crystal	symmetry	system	functional	remark	result
aluminum (110) surface, bare before adsorption, with 17.8 × 10¹⁴ F atoms/cm² adsorbed	-	A = 0.90 nm² per surface cell	r²SCAN+rVV10	a rebuilt layer, which a real surface needn't reach; from a provisional projection	mean ICOHP of the intact Al–Al back bonds before modification, for surface Al bonded to 2 F of the added atoms -2.33 eV; mean ICOHP of the intact Al–Al back bonds after modification, for surface Al bonded to 2 added F -3.03 eV
gas-phase reaction HN(CH3)2 + Si(NH2)4 → NH3 + Si(NH2)3(N(CH3)2)	-	second reactant: a molecular model of an amino group; surface modeled: silicon nitride	transition-state theory with Eckart tunneling on ωB97M-V//ωB97X-D3(BJ)	not checked against measurements; part of the path wasn't followed, so the barrier may be higher	log₁₀ of the second-order rate constant (cm³ molecule⁻¹ s⁻¹) in the infinite-pressure limit at 100 °C -29.4; log₁₀ of the second-order rate constant (cm³ molecule⁻¹ s⁻¹) in the infinite-pressure limit at 200 °C -26.5; log₁₀ of the second-order rate constant (cm³ molecule⁻¹ s⁻¹) in the infinite-pressure limit at 300 °C -24.5; log₁₀ of the second-order rate constant (cm³ molecule⁻¹ s⁻¹) in the infinite-pressure limit at 400 °C -23.0
Ca-doped monoclinic Hf$_{0.5}$Zr$_{0.5}$O$_2$ (P21/c) with Ca on 3.12% of cation sites and charge-compensating vacancies on 1.56% of O sites	-	coherent with the (111) plane of the polar phase at +1% biaxial strain, in its own most stable orientation, one SQS supercell (Zr$_{16}$Hf$_{15}$CaO$_{63}$)	r²SCAN+rVV10	not checked against measurements	smallest of the three pseudocubic lattice parameters 4.943 Å; intermediate pseudocubic lattice parameter 5.096 Å; longest pseudocubic lattice parameter 5.304 Å
a-InGaZnO$_4$ cooled at a rate of 3 × 10¹² K/s	-	O atom (bonded to 3 Ga; 3.00 Å from the defect) at an O vacancy holding one H (charge +1; as H on metal; the missing O was bonded to 2 In, 1 Ga and 1 Zn; nearest metals In at 2.1 Å, Zn at 2.2 Å, Ga at 2.2 Å, In at 2.8 Å and Ga at 3.3 Å)	r²SCAN	such values missed their lab check; a learned potential made the glass; includes a lasting rearrangement of the glass	C_Q(¹⁷O) 3.58 MHz; asymmetry parameter η of the electric field gradient tensor 0.34
tetragonal PbTiO3	P4mm	Ni on Pb's site	r²SCAN	-	unpaired-spin count for q = +1 1; unpaired-spin count for q = 0 0.0; unpaired-spin count for q = -1 1; m$_{loc}$(Ni), q = -1, PAW-sphere projection 0.89 Bohr magnetons
the gas-phase dissociation SnMe(OMe)3⁻ → SnMe(OMe)2⁻ + OCH3	-	-	ωB97M-V//ωB97X-D3(BJ)	not checked against measurements	dissociation energy (T = 0 K) 1.39 eV
boron-doped wurtzite GaN (8.33% of cation sites)	-	(0001) film, biaxial strain ε = -3%, one quasi-random cation arrangement in a Ga$_{44}$B$_4$N$_{48}$ cell	HSE06 on r²SCAN+rVV10 geometries	this method missed its lab check	calculated VBM–CBM gap (counting any defect levels) 3.6 eV
bare Ru(0001)	-	Hf atom (in Cl3Hf; bonded to 3 Cl, and to 3 Ru of the surface) of the adsorbed product of the step HfCl4 → HfCl3* + Cl*, coverage 0.99 per nm²	RPBE ΔSCF on r²SCAN+rVV10 geometries	not checked against measurements; the product may have lower forms; less sure for a transition metal in a compound	XPS chemical shift of Hf 4f7/2 vs. Hf bonded to 4 Cl in HfCl$_4$(g) (adsorbate-free surface work function added) -3.56 eV
amorphous Si$_3$N$_4$ with surface densities of 4.3 NH$_2$ and 4.3 NH per nm²	-	reaction N-H* + SiPh(OMe)3 → N-SiPh(OMe)2* + MeOH (SiPh(OMe)3 = trimethoxy(phenyl)silane), surface cell area 1.16 nm², p = 10 Pa	transition-state theory on rev-vdW-DF2//r²SCAN+rVV10	this method missed its lab check on sticking probabilities; its edge-sharing tetrahedra may be unusually reactive; one patch of a glass that a learned potential made; the slab has a lower form	decadic logarithm of the reverse reaction rate constant, k in s⁻¹, at 250 °C 4.2; log10 of the reaction probability per surface collision at 250 °C -11.4
wet-etch step in which HF(aq) and H$_3$O⁺(aq) together cleave the B-O bond of BF$_2$-OSi(OH)$_3$ (model cluster for borosilicate glass)	-	reactants plus 3 explicit H2O, preformed etchant complex conc. 1 M, associative mechanism	LC-ωPBE-D3(BJ)/SMD//B3LYP-D4	this method missed its lab check	ΔG of the reactant complex vs. separated reactants (25 °C) 23.2 kJ/mol; ΔG at 25 °C from the separated reactants to the first transition state (B–F bond formation with hydrogen transfer) 30.1 kJ/mol; free energy of intermediate 1 (adduct) at 25 °C with respect to the separated reactants -21.2 kJ/mol; relative free energy of the second transition structure (H transfer) at 25 °C, with the sum of the isolated reactants set to zero -18.3 kJ/mol; free energy of intermediate 2 (an adduct) with respect to the isolated reactants at 25 °C -19.1 kJ/mol; ΔG of the product complex vs. separated reactants (25 °C) -22.2 kJ/mol
gas-phase dissociative ionization e⁻ + SiCpCl2 → SiCpCl + Cl⁺ + 2 e⁻	-	-	B2GP-PLYP-D3(BJ)//ωB97X-D3(BJ)	not checked against measurements	thermochemical threshold at 0 K 15.42 eV
I adsorbed on free-standing single-layer 2H-MoS$_2$	-	-	r²SCAN+rVV10	-	thermodynamically stable charge state with the Fermi level at mid-gap 0.00 e
gaseous Cu(PF3)	-	name: (trifluorophosphine)copper	binary-encounter-Bethe (BEB) theory on Hartree-Fock orbitals with an ωB97M-V threshold	not checked against measurements; Hartree-Fock's electronic state may differ from DFT's	total electron-impact ionization cross section Q$_{ion}$(8 eV) 0.495 Å²; total electron-impact ionization cross section Q$_{ion}$(10 eV) 1.07 Å²; total electron-impact ionization cross section Q$_{ion}$(12 eV) 1.51 Å²; total electron-impact ionization cross section Q$_{ion}$(15 eV) 2.07 Å²; total electron-impact ionization cross section Q$_{ion}$(20 eV) 2.96 Å²; total electron-impact ionization cross section Q$_{ion}$(30 eV) 4.90 Å²
N(CH$_3$)$_2$ transfer from adsorbed Al(N(CH$_3$)$_2$)2Cl to the Al-terminated Al$_3$Ti(110) surface to leave adsorbed Al(N(CH$_3$)$_2$)Cl	-	-	harmonic transition-state theory on r²SCAN+rVV10//rev-vdW-DF2	the same calculation in rev-vdW-DF2 missed its lab check on barriers	log10 of the rate constant of the forward reaction in s⁻¹ at 200 °C 3.9; log10 of the rate constant of the forward reaction in s⁻¹ at 300 °C 5.5; log10 of the rate constant of the forward reaction in s⁻¹ at 400 °C 6.7; log₁₀(k_−1/s⁻¹), reverse step, per site with θ = 1 for each reacting adsorbate, T = 300 °C 4.9; log10 of the reactive sticking coefficient at 300 °C 0.0
a-SiO$_2$ (4.1 Si-CH$_3$/nm²)	-	etch step (*O)2Si(CH3)2 + HF(g) + HF(g) → (*O)2SiF(CH3) + CH4(g) + HF(g) (HF replacing CH3, with a second HF as the proton's relay), Si site with initial bond lengths Si-O 1.64, 1.65 Å and Si-C 1.84, 1.85 Å, breaking the 1.85 Å bond, 1.45 nm² cell	r²SCAN+rVV10	may include the release of crowding strain; one patch of a glass that a learned potential made; one site of one small amorphous model	length of the newly formed Si–F bond in the product 1.59 Å
niobium trialuminide	I4/mmm, tetragonal	O diffusing interstitially, at the highest-energy saddle point for 3D diffusion, O coordinated by 3 Al and 2 Nb	r²SCAN	-	Bader charge on O -1.70 e; volume of the O atom's Bader basin 10.9 Å³
rhodium metal	Fm$\bar{3}$m, cubic	freestanding 0.22 nm (111) film, 1-atom-thick layer	r²SCAN	magnetic here, unlike the bulk, perhaps spuriously	density of states at the Fermi level 1.84 states/(eV atom)
diamond cubic silicon	Fd$\bar{3}$m, cubic	nearest-neighbor Si$_{\mathrm{i}}$–Ge$_{\mathrm{Si}}$ pair, charge +1, spin 1/2, about Cs symmetry, nucleus: Si with 5 Si at 2.35 to 2.47 Å, 2.41 Å from the atom with the most spin, mean of 2 alike	HSE	this charge is never the stable one	atomic spin population (Voronoi partitioning) 0.044 electrons; integrated s spin density inside the atomic PAW sphere 0.005 electrons; spin-up minus spin-down p occupation in the atom's PAW sphere 0.009 electrons; integrated d spin density inside the atomic PAW sphere 0.003 electrons
thermally activated atomic layer deposition of NbSi$_2$ on the Si termination of NbSi$_2$(10$\bar{1}$2) by successive exposures to Nb[N(CH$_3$)$_2$]5, Si$_2$Cl$_6$ and then H$_2$	-	doses: 10 Pa for 2 s then 100 Pa for 10 s then 100 Pa for 10 s, with 5 s purges	a mean-field microkinetic model on RPBE//rev-vdW-DF2 (worse than guessing on published processes)	this model missed its lab check; growth from the precursor alone may be false; the model has no sink for the precursor's carbon, so any that stays limits growth; some by-products' volatility is assumed; saturation is unsure, as dense layers rebuild the surface; no growth of NbSi2; that may be false, as this functional puts deposition too far uphill	net Nb growth per cycle at 100 °C 0.00 atoms/nm²; net Si growth per cycle at 100 °C 0.00 atoms/nm²; net Nb growth per cycle at 200 °C 0.00 atoms/nm²; net Si growth per cycle at 200 °C 0.00 atoms/nm²; net Nb growth per cycle at 300 °C 0.00 atoms/nm²; net Si growth per cycle at 300 °C 0.00 atoms/nm²
amorphous indium gallium zinc oxide (In:Ga:Zn = 2:1:1 in atomic ratio) with interstitial hydrogen	-	realization no. 5 of the 171-atom cell, electron chemical potential at the CBM, atomic reference ½H$_2$	DD-PBE0	a learned potential made the glass; the activation energy is too high, to judge by measurements	formation plus migration energy for long-range diffusion, from the lowest-energy site, charge state +1 0.59 eV
O vacancy with 2 added H atoms near the amorphous HfO$_2$/amorphous InGaZn$_4$O$_7$ interface	-	2.7 Å deep in a-InGaZn$_4$O$_7$, measured from interface 1	r²SCAN	one site in one model; includes a wider rearrangement of the stack; a lower structure may be missing; the passivant doesn't stay bonded at the defect; not checked against measurements	total detachment energy of 2 H to free atoms, Fermi level at the valence band edge of amorphous InGaZn$_4$O$_7$ 9.00 eV; −ΔE for the capture of 2 free H atoms, E$_F$ at midgap of a-InGaZn$_4$O$_7$ 7.68 eV; binding energy against dissociation into 2 free H atoms (positive = bound), at E$_F$ = E$_C$ of amorphous InGaZn$_4$O$_7$ 6.35 eV
dissociation of MgClBr into MgCl and Br in the gas phase	-	-	ωB97M-V//ωB97X-D3(BJ)	not checked against measurements	bond dissociation energy (BDE) at 0 K 4.11 eV
gaseous OsBr2	-	name: osmium dibromide	ωB97M-V//ωB97X-D3(BJ)	not checked against measurements	first vertical ionization energy 9.34 eV; adiabatic IP 9.27 eV; electron affinity at the fixed neutral geometry 2.73 eV; EA_adiab 2.79 eV; vertical detachment energy (VDE) of the anion 2.84 eV
hydroxylated monoclinic ZrO2(-111), with 4.5 bridging OH per nm²	-	bis(ethylbenzene)molybdenum adsorbed, 1.33 nm² cell, gas at 10 Pa	transition-state theory on rev-vdW-DF2//r²SCAN+rVV10	not checked against measurements	log10(equilibrium coverage) of the molecularly adsorbed species at 250 °C, as a fraction of sites and with reactions neglected -6.8
gaseous GeH2I2	-	name: diiodogermane	CCSD(T)//ωB97X-D3(BJ)	not checked against measurements	first adiabatic ionization energy (cation relaxes to a rearranged structure) 9.20 eV; EA_adiab 1.51 eV
one V atom on free-standing monolayer 1H-MoS2 with O in place of both S atoms of one column	-	-	HSE06+rVV10 on r²SCAN+rVV10 geometries	the same calculation in r2SCAN+rVV10 missed its lab check; a lower state that displaces an atom of the sheet isn't counted	maximum binding energy over all sites, relative to the free atom (positive = bound) 2.48 eV; energy at the most stable site relative to an adatom on the pristine sheet -0.47 eV
PZT 50/50	R3m, rhombohedral	Ni$_{\mathrm{Pb}}$, substitutional site 3a, coordination number 9 with O ligands, mean bond length at the site 2.77 Å	HSE	this charge state isn't settled	distance between Ni and its nearest neighbor O in the +1 charge state 1.79 Å; off-centre displacement of the Ni atom at charge +1 1.49 Å; distance between Ni and its nearest neighbor O in the 0 charge state 1.88 Å; off-centre displacement of the Ni atom at charge 0 1.56 Å; distance between Ni and its nearest neighbor O in the -1 charge state 2.05 Å; off-centre displacement of the Ni atom at charge -1 1.54 Å
zinc-blende aluminum antimonide	-	As$_{\mathrm{Al}}$, with 1 × 10²⁰ cm⁻³ of charge-neutral defects	PBEsol (partly with r²SCAN force constants) + T-matrix and Boltzmann transport	the same calculation in r2SCAN missed its lab check; from a small supercell, whose images affect the defect strongly	mean phonon-defect scattering rate at 0.5 THz (force-constant perturbation only) 0.37 ns⁻¹; mean phonon-defect scattering rate at 1 THz (force-constant perturbation only) 14 ns⁻¹; mean phonon-defect scattering rate at 1.5 THz (force-constant perturbation only) 110 ns⁻¹; mean phonon-defect scattering rate at 2 THz (force-constant perturbation only) 42 ns⁻¹; mean phonon-defect scattering rate at 3 THz (force-constant perturbation only) 14 ns⁻¹
isolated neutral H–Sb atom pair	-	collision treated classically, repulsive wall only, lowest state found, as a function of relative translational energy	scalar-relativistic LDA	not checked against measurements	momentum-transport cross section for collisions at 100 eV 1.17 Å²; momentum-transport cross section for collisions at 300 eV 0.549 Å²; momentum-transport cross section for collisions at 1000 eV 0.203 Å²; momentum-transport cross section for collisions at 3000 eV 0.0654 Å²
the reaction Al(CH3CH(CH2)CH3)2Cl* → Al(CH3CH(CH2)CH3)Cl* + CH3CH(CH2)CH3* on Al-terminated γ-TiAl(110)	-	-	RPBE//rev-vdW-DF2	this method puts whole depositions too far uphill	energy change of the surface reaction, each species adsorbed on its own -0.39 eV
amorphous Al2O3 with 7.2 F per nm²	-	reaction Al(C2H5)* + 2 F* → Al vacancy + AlF2(C2H5)(g) at a top Al atom (originally bonded to 2 O and 2 F), 1.11 nm² cell	ωB97M-V//r²SCAN+rVV10	not checked against measurements; one patch of a glass that a learned potential made; the surface is metastable, as it has a lower form	desorption energy (E$_{des}$) of the etch product 3.09 eV
gas-phase abstraction Ni(tmeda)Cl2 + CH3 → Ni(tmeda)Cl + CH3Cl	-	tmeda: tetramethylethylenediamine	r²SCAN-D4//ωB97X-D3(BJ)	the same calculation in ωB97M-V missed its lab check on transition metals' reaction enthalpies	enthalpy of reaction at 298 K 29.8 kJ/mol